Simulation summary

Al$_6$Mn$_6$Ti (Imm2) was studied in r²SCAN, where its stiffness coefficient c$_{11}$ equals 259 GPa, its stiffness coefficient c$_{12}$ equals 24.1 GPa, its stiffness coefficient c$_{13}$ equals 24.2 GPa, its stiffness coefficient c$_{22}$ equals 212 GPa, its stiffness coefficient c$_{23}$ equals 51.3 GPa and its stiffness coefficient c$_{33}$ equals 194 GPa. Au$_4$Ca$_2$Ga$_3$Mg (P$\bar{4}$m2) was studied in r²SCAN, where its stiffness coefficient c$_{11}$ equals 90.5 GPa, its stiffness coefficient c$_{12}$ equals 61.5 GPa, its stiffness coefficient c$_{13}$ equals 73.1 GPa, its stiffness coefficient c$_{33}$ equals 113 GPa, its stiffness coefficient c$_{44}$ equals 23.2 GPa and its stiffness coefficient c$_{66}$ equals 21.5 GPa. GaIn$_2$Mg$_8$ (C2/m) was studied in r²SCAN, where its stiffness coefficient c$_{46}$ equals -0.4 GPa. Ge$_4$S$_6$Si (Cc) was studied in r2SCAN+rVV10, where its stiffness coefficient c$_{46}$ equals -3.3 GPa. Within r²SCAN, CdV$_2$O$_6$ (cadmium metavanadate) (C2/m) is found to have a stiffness coefficient c$_{46}$ of 11.1 GPa. Within r²SCAN, PPd$_8$ (I4/mmm) (remark: elastically unstable) is found to have a stiffness coefficient c$_{11}$ of 271 GPa, a stiffness coefficient c$_{12}$ of 116 GPa, a stiffness coefficient c$_{13}$ of 172 GPa, a stiffness coefficient c$_{33}$ of 182 GPa, a stiffness coefficient c$_{44}$ of 43.5 GPa and a stiffness coefficient c$_{66}$ of -31.7 GPa. Ir2Si (Pnma) was studied in r²SCAN, where its stiffness coefficient c$_{11}$ equals 423 GPa, its stiffness coefficient c$_{12}$ equals 227 GPa, its stiffness coefficient c$_{13}$ equals 251 GPa, its stiffness coefficient c$_{22}$ equals 477 GPa, its stiffness coefficient c$_{23}$ equals 244 GPa and its stiffness coefficient c$_{33}$ equals 389 GPa. KEuP4O12 (P21) was studied in r²SCAN, where its stiffness coefficient c$_{11}$ equals 95.0 GPa, its stiffness coefficient c$_{12}$ equals 16.8 GPa, its stiffness coefficient c$_{13}$ equals 36.5 GPa, its stiffness coefficient c$_{22}$ equals 90.8 GPa, its stiffness coefficient c$_{23}$ equals 30.4 GPa and its stiffness coefficient c$_{33}$ equals 106 GPa. Within r2SCAN+rVV10, Y3SiTe2 (Immm) is found to have a stiffness coefficient c$_{44}$ of 31.6 GPa, a stiffness coefficient c$_{55}$ of 66.1 GPa and a stiffness coefficient c$_{66}$ of 30.2 GPa. Ge$_2$S$_3$Sb (P2$_1$/m) was studied in r2SCAN+rVV10, where its stiffness coefficient c$_{44}$ equals 18.9 GPa, its stiffness coefficient c$_{55}$ equals 20.1 GPa, its stiffness coefficient c$_{66}$ equals 18.5 GPa, its stiffness coefficient c$_{15}$ equals -0.2 GPa, its stiffness coefficient c$_{25}$ equals 1.9 GPa and its stiffness coefficient c$_{35}$ equals 4.8 GPa. Pb$_3$(AsO$_4$)$_2$ (lead(II) arsenate) (P2$_1$/c) was studied in r²SCAN, where its stiffness coefficient c$_{11}$ equals 108 GPa, its stiffness coefficient c$_{12}$ equals 34.6 GPa, its stiffness coefficient c$_{13}$ equals 30.0 GPa, its stiffness coefficient c$_{22}$ equals 53.3 GPa, its stiffness coefficient c$_{23}$ equals 32.0 GPa and its stiffness coefficient c$_{33}$ equals 100 GPa. Cu$_2$InRhSc$_4$ (R$\bar{3}$m) was studied in r²SCAN, where its stiffness coefficient c$_{11}$ equals 151 GPa, its stiffness coefficient c$_{12}$ equals 84.7 GPa, its stiffness coefficient c$_{13}$ equals 57.7 GPa, its stiffness coefficient c$_{33}$ equals 183 GPa, its stiffness coefficient c$_{44}$ equals 38.1 GPa and its stiffness coefficient c$_{14}$ equals -7.2 GPa. Within r2SCAN+rVV10, pentahydrite (MgSO$_4$·5H$_2$O) is found to have a stiffness coefficient c$_{45}$ of -2.8 GPa, a stiffness coefficient c$_{46}$ of -3.9 GPa and a stiffness coefficient c$_{56}$ of -0.9 GPa. Within r²SCAN, NiSn$_4$ (P4/mmm) is found to have a stiffness coefficient c$_{11}$ of 110 GPa, a stiffness coefficient c$_{12}$ of 61.0 GPa, a stiffness coefficient c$_{13}$ of 32.8 GPa, a stiffness coefficient c$_{33}$ of 146 GPa, a stiffness coefficient c$_{44}$ of 19.9 GPa and a stiffness coefficient c$_{66}$ of 39.1 GPa. Within r²SCAN, Al$_5$Mg$_5$Sr$_2$ (Pmmm) is found to have a stiffness coefficient c$_{11}$ of 104 GPa, a stiffness coefficient c$_{12}$ of 25.0 GPa, a stiffness coefficient c$_{13}$ of 24.9 GPa, a stiffness coefficient c$_{22}$ of 87.4 GPa, a stiffness coefficient c$_{23}$ of 18.3 GPa and a stiffness coefficient c$_{33}$ of 82.9 GPa. Within r²SCAN, La$_3$O$_{14}$YZr$_4$ (R$\bar{3}$m) is found to have a stiffness coefficient c$_{11}$ of 285 GPa, a stiffness coefficient c$_{12}$ of 110 GPa, a stiffness coefficient c$_{13}$ of 111 GPa, a stiffness coefficient c$_{33}$ of 306 GPa, a stiffness coefficient c$_{44}$ of 92.2 GPa and a stiffness coefficient c$_{14}$ of 1.9 GPa. hexagonal Ag1 Nd3 Se7 Si1 (P63, #173) was studied in r2SCAN+rVV10, where its stiffness coefficient c$_{11}$ equals 105 GPa, its stiffness coefficient c$_{12}$ equals 36.2 GPa, its stiffness coefficient c$_{13}$ equals 44.9 GPa, its stiffness coefficient c$_{33}$ equals 109 GPa and its stiffness coefficient c$_{44}$ equals 31.5 GPa. Within r²SCAN, Y2Pd3Si2 (C2/m) is found to have a stiffness coefficient c$_{46}$ of -0.1 GPa. CaMgZn2O4 (I-42m) was studied in r²SCAN, where its stiffness coefficient c$_{11}$ equals 175 GPa, its stiffness coefficient c$_{12}$ equals 110 GPa, its stiffness coefficient c$_{13}$ equals 111 GPa, its stiffness coefficient c$_{33}$ equals 97.8 GPa, its stiffness coefficient c$_{44}$ equals 55.9 GPa and its stiffness coefficient c$_{66}$ equals 45.5 GPa. GaIn$_6$Mg$_2$ (C2/m) was studied in r²SCAN, where its stiffness coefficient c$_{44}$ equals 10.7 GPa, its stiffness coefficient c$_{55}$ equals 9.4 GPa, its stiffness coefficient c$_{66}$ equals 9.6 GPa, its stiffness coefficient c$_{15}$ equals -1.2 GPa, its stiffness coefficient c$_{25}$ equals 0.2 GPa and its stiffness coefficient c$_{35}$ equals 0.4 GPa. Within r²SCAN, HfMn$_2$Nb (I4/mmm) is found to have a stiffness coefficient c$_{11}$ of 187 GPa, a stiffness coefficient c$_{12}$ of 100 GPa, a stiffness coefficient c$_{13}$ of 82.4 GPa, a stiffness coefficient c$_{33}$ of 157 GPa, a stiffness coefficient c$_{44}$ of 95.0 GPa and a stiffness coefficient c$_{66}$ of 96.8 GPa. GaO$_3$Sb (Cc) was studied in r²SCAN, where its stiffness coefficient c$_{11}$ equals 165 GPa, its stiffness coefficient c$_{12}$ equals 64.9 GPa, its stiffness coefficient c$_{13}$ equals 9.3 GPa, its stiffness coefficient c$_{22}$ equals 131 GPa, its stiffness coefficient c$_{23}$ equals -8.0 GPa and its stiffness coefficient c$_{33}$ equals 49.7 GPa. Within r2SCAN+rVV10, SbTe3 (P4/mmm) is found to have a stiffness coefficient c$_{11}$ of 71.8 GPa, a stiffness coefficient c$_{12}$ of 69.1 GPa, a stiffness coefficient c$_{13}$ of 31.4 GPa, a stiffness coefficient c$_{33}$ of 113 GPa, a stiffness coefficient c$_{44}$ of 3.4 GPa and a stiffness coefficient c$_{66}$ of 40.4 GPa. Ba$_2$S$_6$Y$_3$ (C2/m) was studied in r2SCAN+rVV10, where its stiffness coefficient c$_{11}$ equals 103 GPa, its stiffness coefficient c$_{12}$ equals 30.3 GPa, its stiffness coefficient c$_{13}$ equals 38.2 GPa, its stiffness coefficient c$_{22}$ equals 103 GPa, its stiffness coefficient c$_{23}$ equals 38.4 GPa and its stiffness coefficient c$_{33}$ equals 102 GPa. Within r²SCAN, BBiZr$_3$ (Cmcm) is found to have a stiffness coefficient c$_{11}$ of 204 GPa, a stiffness coefficient c$_{12}$ of 85.8 GPa, a stiffness coefficient c$_{13}$ of 70.7 GPa, a stiffness coefficient c$_{22}$ of 150 GPa, a stiffness coefficient c$_{23}$ of 78.7 GPa and a stiffness coefficient c$_{33}$ of 256 GPa. Within r²SCAN, HfTiAl2 (P4/mmm) is found to have a stiffness coefficient c$_{11}$ of 174 GPa, a stiffness coefficient c$_{12}$ of 93.3 GPa, a stiffness coefficient c$_{13}$ of 79.9 GPa, a stiffness coefficient c$_{33}$ of 170 GPa, a stiffness coefficient c$_{44}$ of 114 GPa and a stiffness coefficient c$_{66}$ of 82.0 GPa. AlCu$_4$S$_4$ (I$\bar{4}$2m) was studied in r²SCAN, where its stiffness coefficient c$_{11}$ equals 108 GPa, its stiffness coefficient c$_{12}$ equals 62.5 GPa, its stiffness coefficient c$_{13}$ equals 66.4 GPa, its stiffness coefficient c$_{33}$ equals 109 GPa, its stiffness coefficient c$_{44}$ equals 40.1 GPa and its stiffness coefficient c$_{66}$ equals 42.7 GPa. Within r²SCAN, Mo5B2As (I4/mcm) is found to have a stiffness coefficient c$_{11}$ of 432 GPa, a stiffness coefficient c$_{12}$ of 172 GPa, a stiffness coefficient c$_{13}$ of 229 GPa, a stiffness coefficient c$_{33}$ of 316 GPa, a stiffness coefficient c$_{44}$ of 139 GPa and a stiffness coefficient c$_{66}$ of 116 GPa. Cu$_2$Se$_2$Sr (Pnma) was studied in r²SCAN, where its stiffness coefficient c$_{44}$ equals 21.6 GPa, its stiffness coefficient c$_{55}$ equals 31.4 GPa and its stiffness coefficient c$_{66}$ equals 20.4 GPa. Within r²SCAN, Ca$_2$IrN$_2$Pt (Pmmm) is found to have a stiffness coefficient c$_{44}$ of 36.4 GPa, a stiffness coefficient c$_{55}$ of 29.8 GPa and a stiffness coefficient c$_{66}$ of 26.5 GPa. Ga$_2$Mo$_5$Ti (P$\bar{4}$m2) was studied in r²SCAN, where its stiffness coefficient c$_{11}$ equals 415 GPa, its stiffness coefficient c$_{12}$ equals 124 GPa, its stiffness coefficient c$_{13}$ equals 129 GPa, its stiffness coefficient c$_{33}$ equals 402 GPa, its stiffness coefficient c$_{44}$ equals 92.9 GPa and its stiffness coefficient c$_{66}$ equals 92.3 GPa. Within r2SCAN+U, Co$_3$CrO$_8$ (Cc) is found to have a stiffness coefficient c$_{11}$ of 297 GPa, a stiffness coefficient c$_{12}$ of 121 GPa, a stiffness coefficient c$_{13}$ of 99.7 GPa, a stiffness coefficient c$_{22}$ of 300 GPa, a stiffness coefficient c$_{23}$ of 99.4 GPa and a stiffness coefficient c$_{33}$ of 229 GPa.